Calculated properties

| Formula | Symmetry | Case | Method | Remark | Result |
|---|---|---|---|---|---|
| bare (110) face of InAs | - | C atom (in C2H6N; bonded to 3 H and N; one of 2 alike) of the adsorbed product of the step SiMe3(NMe2) → SiMe3* + NMe2*, coverage 0.64 per nm² | r²SCAN on r²SCAN+rVV10 geometries | the product may have lower forms | Q_Bader of C (ground state) 0.35 e; QTAIM charge of C in the presence of the core hole, including the hole's charge -0.77 e; Bader electrons gained by the adsorbate upon core-hole creation (overestimates the charge transfer) 0.22 |
| hydroxylated (-111) surface of monoclinic ZrO2 with 4.5 bridging OH groups per nm² | - | C atom (bonded to 2 N, and to Zr of the surface) of intact adsorbed 1,3-dimethylimidazol-2-ylidene, coverage 0.75 per nm² | r²SCAN on r²SCAN+rVV10 geometries | a bond of the surface opens | Q_Bader of C (ground state) 0.73 e; QTAIM charge of C in the presence of the core hole, including the hole's charge -0.09 e; Bader electrons gained by the adsorbate upon core-hole creation (overestimates the charge transfer) 0.18 |
| hydroxylated ZnO(10-10) surface of wurtzite with 3.0 terminal OH, 3.0 bridging OH and 3.0 H2O molecules per nm² | - | C atom (in C9H24HfN3; bonded to 2 H, N and C; one of 3 alike) of the adsorbed product of the step O-H* + Hf(NEtMe)4 → O-Hf(NEtMe)3* + HNEtMe, coverage 0.75 per nm² | r²SCAN on r²SCAN+rVV10 geometries | the product may have lower forms | Q_Bader of C (ground state) 0.45 e; QTAIM charge of C in the presence of the core hole, including the hole's charge -0.72 e; Bader electrons gained by the adsorbate upon core-hole creation (overestimates the charge transfer) 0.08; range of initial-state C 1s core-level shifts among like atoms (max − min) 0.35 eV |
| uncovered (111) face of palladium | - | C atom (in C2H6Al; bonded to 3 H and Al) of the adsorbed product of the step AlMe3 → AlMe2* + Me*, coverage 0.95 per nm² | r²SCAN on r²SCAN+rVV10 geometries | the product may have lower forms | Q_Bader of C (ground state) -0.77 e; QTAIM charge of C in the presence of the core hole, including the hole's charge -1.34 e; Bader electrons gained by the adsorbate upon core-hole creation (overestimates the charge transfer) 0.58 |
| clean Si0.5Ge0.5(100)-p(2×2) with buckled dimers | - | C atom (in C9H17HfN2; bonded to 3 H and N; one of 4 alike) of reacted HfCp(NMe2)3 (split into C9H17HfN2 (on Ge) and C2H6N (on Si)), coverage 0.82 per nm² | r²SCAN on r²SCAN+rVV10 geometries | one random arrangement of the alloy; other products may be lower | Q_Bader of C (ground state) 0.35 e; QTAIM charge of C in the presence of the core hole, including the hole's charge -0.73 e; Bader electrons gained by the adsorbate upon core-hole creation (overestimates the charge transfer) 0.22; range of initial-state C 1s core-level shifts among like atoms (max − min) 0.25 eV |
| TiN | Fm-3m | cleavage through a sheet of C on N sites in the (100) plane, 2.79 C per nm² or 1 per 4 primitive cells of the plane, neutral cell, cut between atomic planes 2.12 Å apart, with Ti and N outermost on both sides, with C on the relaxed surface after cleaving | DFT-r2SCAN | - | Bader charge on C -1.87 e; minimum C-Ti distance 2.118 Å; C height above the topmost host atom 0.05 Å |
| 4H-SiC | - | native C interstitial next to a Sc dopant on a Si site, 4H polytype, charge -1, on the Si site with 4 C at 1.88 to 1.89 Å and the C site with 4 Si at 1.89 Å, atom: C with 3 Si at 1.80 to 1.81 Å and 1 Sc at 2.14 Å, 2.1 Å from the defect | DFT-r2SCAN | - | QTAIM atomic charge of C in the ground state -2.68 e; defect-induced change in the Bader charge on carbon 0.05 e |
| bare rutile TiO2(110) | - | C atom (in C2H3O2; bonded to 2 O and C) of reacted acetic acid (split into C2H3O2 (on Ti) and H (on O)), coverage 0.87 per nm² | r²SCAN on r²SCAN+rVV10 geometries | other products may be lower | Q_Bader of C (ground state) 1.62 e |
| clean (100) facet of the cubic polymorph of TaN (distorted structure) | - | C atom (bonded to O and W, and to 2 Ta of the surface; one of 2 alike) of intact adsorbed W(CO)6, coverage 0.65 per nm² | r²SCAN on r²SCAN+rVV10 geometries | the thin slab distorts; the surface is metastable, as it has a lower form; a lower magnetic state wasn't used | Q_Bader of C (ground state) 0.15 e; QTAIM charge of C in the presence of the core hole, including the hole's charge -0.50 e; Bader electrons gained by the adsorbate upon core-hole creation (overestimates the charge transfer) 1.09 |
| V2N | P-31m | interstitial C, most stable site, C next to 6 V and 1 N, host N displaced off the lattice sites | DFT-r2SCAN | - | Bader charge on C -1.76 e; V_Bader(C) 10.1 Å³ |
| bare (10-10) face of GaN | - | C atom (bonded to H, 2 C and Ru; C-C 1.42 to 1.52 Å, C-Ru 2.23 Å; one of 2 alike) of intact adsorbed RuCp2, coverage 1.01 per nm² | r²SCAN on r²SCAN+rVV10 geometries | partly dissociated, with a bond stretched by over 18% | Q_Bader of C (ground state) -0.18 e; QTAIM charge of C in the presence of the core hole, including the hole's charge -1.17 e; Bader electrons gained by the adsorbate upon core-hole creation (overestimates the charge transfer) 0.32 |
| clean (0001) surface of α-quartz SiO2, reconstructed into siloxane bridges | - | C atom (in C2H6N; bonded to 3 H and N; one of 2 alike) of the adsorbed product of the step SiMe3(NMe2) → SiMe3* + NMe2*, coverage 0.70 per nm² | r²SCAN on r²SCAN+rVV10 geometries | the product may have lower forms | Q_Bader of C (ground state) 0.39 e; QTAIM charge of C in the presence of the core hole, including the hole's charge -0.75 e; Bader electrons gained by the adsorbate upon core-hole creation (overestimates the charge transfer) 0.13; range of initial-state C 1s core-level shifts among like atoms (max − min) 0.07 eV |
| bare (010) surface of NiSi (space group Pnma, b < a and b < c) | - | C atom (bonded to 3 H and Al) of intact adsorbed AlMeCl2, coverage 0.89 per nm² | r²SCAN on r²SCAN+rVV10 geometries | the thin slab distorts; the surface is metastable, as it has a lower form; at best metastable, as a reacted form is lower | Q_Bader of C (ground state) -0.71 e |
| uncovered (100) face of copper | - | C atom (bonded to 3 H and Si; one of 3 alike) of intact adsorbed SiMe3(NMe2), coverage 0.99 per nm² | r²SCAN on r²SCAN+rVV10 geometries | the hole is probably overscreened in this small cell | QTAIM charge of C in the presence of the core hole, including the hole's charge -1.46 e; Bader electrons gained by the adsorbate upon core-hole creation (overestimates the charge transfer) 0.36 |
| Ta4N5 | I4/m | one C atom captured by the N monovacancy, the lowest of the inequivalent N sites, C next to 5 Ta | DFT-r2SCAN | - | Bader charge on C -1.81 e; V_Bader(C) 11.9 Å³ |
| uncovered (111) face of rhodium | - | C atom (bonded to 3 H and Si; one of 3 alike) of intact adsorbed SiMe3(OH), coverage 1.01 per nm² | r²SCAN on r²SCAN+rVV10 geometries | - | Q_Bader of C (ground state) -0.81 e; QTAIM charge of C in the presence of the core hole, including the hole's charge -1.45 e; Bader electrons gained by the adsorbate upon core-hole creation (overestimates the charge transfer) 0.31; range of initial-state C 1s core-level shifts among like atoms (max − min) 0.16 eV |
| β-Si3N4(0001) surface with 6.0 OH and 6.0 NH groups per nm² | - | C atom (in C12H33N4Zr; bonded to 3 H and N; C-N 1.45 Å) of reacted Zr(NEtMe)4 (turned into C12H33N4Zr (with H from the slab, on O)), coverage 0.67 per nm² | r²SCAN on r²SCAN+rVV10 geometries | the surface is metastable, as it has a lower form; other products may be lower | Q_Bader of C (ground state) 0.36 e; QTAIM charge of C in the presence of the core hole, including the hole's charge -0.75 e; Bader electrons gained by the adsorbate upon core-hole creation (overestimates the charge transfer) 0.08 |
| Co | P6_3/mmc | interstitial C, ferromagnetic, most stable site, C next to 6 Co | RPBE | - | Bader charge on C -0.92 e; V_Bader(C) 7.3 Å³; μ(C) 0.10 μ_B; Δμ_tot relative to the defect-free crystal -2.2 μ_B |
| H-terminated Si(100)-(2×1) (one H per dimer atom) | - | C atom (in C5HCuF6O2; bonded to O and 2 C; one of 2 alike) of the adsorbed product of the step Si-H* + Cu(hfac)2 → Si-Cu(hfac)* + Hhfac, coverage 0.85 per nm² | r²SCAN on r²SCAN+rVV10 geometries | the product may have lower forms | Q_Bader of C (ground state) 0.90 e; range of initial-state C 1s core-level shifts among like atoms (max − min) 0.09 eV |
| bare diamond(100), with symmetric dimers (2×1) | - | surface C atom (bonded to 3 C, and to Si of the adsorbate; 0.2 Å above the adsorbate-free surface's top heavy atom) beside reacted SiCl4 (split into Cl3Si (on C) and Cl (on C)), coverage 0.99 per nm² | r²SCAN on r²SCAN+rVV10 geometries | other products may be lower | Q_Bader of C (ground state) -0.62 e; QTAIM charge of C in the presence of the core hole, including the hole's charge -1.17 e |
| bare (110) face of RuAl | - | C atom (bonded to 3 H and Pt; one of 2 alike) of intact adsorbed Pt(MeCp)Me3, coverage 1.00 per nm² | r²SCAN on r²SCAN+rVV10 geometries | partly dissociated, with a bond stretched by over 18%; at best metastable, as a reacted form is lower | Q_Bader of C (ground state) -0.16 e; QTAIM charge of C in the presence of the core hole, including the hole's charge -1.09 e; Bader electrons gained by the adsorbate upon core-hole creation (overestimates the charge transfer) 0.69 |
| h-BN | - | Mg dopant on a B site next to a C dopant on a B site, at the measured lattice, charge 0, atom: C with 3 N at 1.30 to 1.41 Å, part of the defect | DFT-r2SCAN | - | QTAIM atomic charge of C in the ground state 1.66 e |
| Ru(0001) slab with H adatoms in threefold fcc sites at full monolayer coverage | - | C atom (in a molecule with no bond to the surface; bonded to 2 H, C and Ga; one of 3 alike) of intact adsorbed GaEt3, coverage 0.99 per nm² | r²SCAN on r²SCAN+rVV10 geometries | - | Q_Bader of C (ground state) -0.36 e; QTAIM charge of C in the presence of the core hole, including the hole's charge -1.15 e; Bader electrons gained by the adsorbate upon core-hole creation (overestimates the charge transfer) 0.23 |
| bare Ge(100) p(2×2) surface with tilted dimers | - | C atom (bonded to 2 H and 2 C) of intact adsorbed EtCOOH, coverage 0.78 per nm² | r²SCAN on r²SCAN+rVV10 geometries | - | Q_Bader of C (ground state) 0.05 e |